{"formula": "Zr4SiGe", "sg": "P4/nbm, tetragonal", "case": "superlattice with a 1 + 1 repeat", "xc": "r2SCAN", "density [g/cc]": 6.532, "mean nearest-neighbor separation [Å]": 2.780, "unit cell dimension a [Å]": 6.655, "unit cell dimension c [Å]": 5.346, "mean bond length at the Si site for 10-fold coordination [Å]": 2.801, "mean bond length at the Ge site for 10-fold coordination [Å]": 2.820}
{"formula": "ZnAlY6Mg4", "sg": "P2/c, monoclinic", "case": "superlattice with a 2 + 2 repeat", "xc": "r2SCAN", "density [g/cc]": 3.864, "mean nearest-neighbor separation [Å]": 3.187, "unit cell dimension a [Å]": 6.466, "unit cell dimension b [Å]": 10.53, "unit cell dimension c [Å]": 9.127, "β (conventional cell) [degrees]": 90.00}
{"formula": "NbSeS", "sg": "R3m", "case": "2 + 2 superlattice", "xc": "r²SCAN+D3(BJ)", "density [g/cc]": 5.465, "mean nearest-neighbor separation [Å]": 2.535, "unit cell dimension a [Å]": 3.393, "unit cell dimension c [Å]": 37.30, "mean bond length at the Se site for 3-fold coordination [Å]": 2.585, "mean bond length at the S site for 3-fold coordination [Å]": 2.487}
{"formula": "AuAlS2", "sg": "P3m1", "xc": "HSE06", "density [g/cc]": 6.592, "mean nearest-neighbor separation [Å]": 2.370, "unit cell dimension a [Å]": 3.502, "unit cell dimension c [Å]": 6.833, "mean bond length at the Au site for 4-fold coordination [Å]": 2.653}
{"formula": "PtRuMo2Si2", "sg": "P2_1/c, monoclinic", "case": "superlattice with a 2 + 2 repeat", "xc": "r2SCAN", "density [g/cc]": 10.63, "mean nearest-neighbor separation [Å]": 2.417, "unit cell dimension a [Å]": 7.690, "unit cell dimension b [Å]": 7.147, "unit cell dimension c [Å]": 6.186, "β (conventional cell) [degrees]": 90.16}
{"formula": "Ca2PtRhSi2", "sg": "P-4m2", "case": "1 + 1 superlattice", "xc": "r2SCAN", "density [g/cc]": 6.067, "mean nearest-neighbor separation [Å]": 2.651, "unit cell dimension a [Å]": 4.048, "unit cell dimension c [Å]": 7.255, "mean bond length at the Rh site for 4-fold coordination [Å]": 2.458, "mean bond length at the Pt site for 4-fold coordination [Å]": 2.458}
{"formula": "PtNiTiSc3", "sg": "Pmma, orthorhombic", "case": "superlattice with a 2 + 2 repeat", "xc": "PBEsol", "density [g/cc]": 6.939, "mean nearest-neighbor separation [Å]": 2.747, "unit cell dimension a [Å]": 4.543, "unit cell dimension b [Å]": 10.05, "unit cell dimension c [Å]": 9.156, "mean bond length at the Ni site for 13-fold coordination [Å]": 2.905}
{"formula": "B82-AlZr2", "sg": "P6_3/mmc, hexagonal", "xc": "r2SCAN", "density [g/cc]": 5.641, "mean nearest-neighbor separation [Å]": 2.874, "unit cell dimension a [Å]": 4.898, "unit cell dimension c [Å]": 5.936, "mean bond length at the Zr site for 11-fold coordination [Å]": 3.103, "expt.": "a = 4.882, c = 5.918 Å (C7); AlZr2 (phase not stated): density = 5.654 g/cm³ (X-ray density)"}
{"formula": "SnIr2Ge", "sg": "Pbcm, orthorhombic", "case": "superlattice with a 2 + 2 repeat", "xc": "r2SCAN", "density [g/cc]": 13.58, "mean nearest-neighbor separation [Å]": 2.554, "unit cell dimension a [Å]": 7.448, "unit cell dimension b [Å]": 6.733, "unit cell dimension c [Å]": 5.615, "mean bond length at the Sn site for 6-fold coordination [Å]": 2.737}
{"formula": "MgZnPd6Cu4", "sg": "P-3m1", "case": "1 + 1 superlattice", "xc": "r2SCAN", "density [g/cc]": 9.945, "mean nearest-neighbor separation [Å]": 2.586, "unit cell dimension a [Å]": 4.253, "unit cell dimension c [Å]": 10.47, "mean bond length at the Mg site for 8-fold coordination [Å]": 2.626, "mean bond length at the Zn site for 8-fold coordination [Å]": 2.597}
{"formula": "rutile-type ZrO2", "sg": "P4_2/mnm, tetragonal", "xc": "HSE06", "density [g/cc]": 5.340, "mean nearest-neighbor separation [Å]": 2.101, "unit cell dimension a [Å]": 4.857, "unit cell dimension c [Å]": 3.249, "mean bond length at the Zr site for 6-fold coordination [Å]": 2.101, "expt.": "ZrO2 (monoclinic baddeleyite, P21/c): density = 5850 kg/m³ (298 K)"}
{"formula": "TiZrNi2", "sg": "C2/m, monoclinic", "case": "superlattice with a 2 + 2 repeat", "xc": "PBEsol", "density [g/cc]": 7.210, "mean nearest-neighbor separation [Å]": 2.518, "unit cell dimension a [Å]": 9.591, "unit cell dimension b [Å]": 3.109, "unit cell dimension c [Å]": 7.925, "β (conventional cell) [degrees]": 90.20}
{"formula": "NbTaTe4", "sg": "P3m1, trigonal", "case": "superlattice with a 4 + 4 repeat", "xc": "r²SCAN+D3(BJ)", "density [g/cc]": 8.097, "mean nearest-neighbor separation [Å]": 2.792, "unit cell dimension a [Å]": 3.686, "unit cell dimension c [Å]": 54.69, "mean bond length at the Nb site for 6-fold coordination [Å]": 2.796, "mean bond length at the Ta site for 6-fold coordination [Å]": 2.791}
{"formula": "RuNb5Si2", "sg": "P-4m2, tetragonal", "xc": "r2SCAN", "density [g/cc]": 8.138, "mean nearest-neighbor separation [Å]": 2.579, "unit cell dimension a [Å]": 5.030, "unit cell dimension c [Å]": 5.014, "mean bond length at the Si site for 12-fold coordination [Å]": 2.809}
{"formula": "Hf4Zr3Ti3Rh2", "sg": "R-3m", "case": "2 + 2 superlattice", "xc": "r2SCAN", "density [g/cc]": 9.458, "mean nearest-neighbor separation [Å]": 2.745, "unit cell dimension a [Å]": 5.745, "unit cell dimension c [Å]": 49.28, "mean bond length at the Ti site for 12-fold coordination [Å]": 2.956, "mean bond length at the Zr site for 12-fold coordination [Å]": 3.031}
{"formula": "Co3Ni3Pt2", "sg": "Pmmm", "case": "1 + 1 superlattice", "xc": "PBEsol", "density [g/cc]": 13.20, "mean nearest-neighbor separation [Å]": 2.529, "unit cell dimension a [Å]": 3.589, "unit cell dimension b [Å]": 3.643, "unit cell dimension c [Å]": 7.148, "mean bond length at the Co site for 12-fold coordination [Å]": 2.545}